wurtzite GaN (space group P6$_3$mc, #186), Zn atom occupying a Ga lattice site neighboring a vacancy on the Ga sublattice, total magnetization (μB): 2 for q = -2, 1 for q = -3, metastable minimum for q = -3; DFT-HSE06 (remark: the pair isn't bound at some charges; such barriers missed their lab check, and real ones can be far lower); Marcus barrier height for electron trapping at the defect with charge -2 0.06 eV; Marcus barrier height for hole trapping at the defect with charge -3 1.08 eV
diamond cubic Si (space group Fd$\bar{3}$m, #227), substitutional Se neighboring a Ni interstitial, overall spin moment 0 μB when the defect charge is +2, 1 μB when it is +1; DFT-HSE06 (remark: such barriers missed their lab check, and real ones can be far lower); Marcus barrier height for electron trapping at the defect with charge +2 1.73 eV
monoclinic GaInO$_4$Zn (space group P2/m, #10), O self-interstitial neighboring an O self-interstitial, ordered cations, spin moment of 0 μB in the 0 charge state and 1 μB in the -1 charge state, with the 0 state in a metastable geometry; HISS (remark: a lower electronic state was found; it has rearranged away from the named sites; one charge is never the lowest (negative U); the pair isn't bound at some charges; one vibration describes it poorly; from an extrapolated curve; such barriers missed their lab check, and real ones can be far lower); Marcus barrier height for electron trapping at the defect with charge 0 0.59 eV; Marcus barrier height for hole trapping at the defect with charge -1 0.10 eV
diamond (C), substitutional O neighboring the vacancy, overall spin moment 3 μB when the defect charge is -1, 2 μB when it is -2; DD-r2SCAN (remark: the spin is unsure; a lower electronic state was found; such barriers missed their lab check, and real ones can be far lower); Marcus barrier height for electron trapping at the defect with charge -1 0.04 eV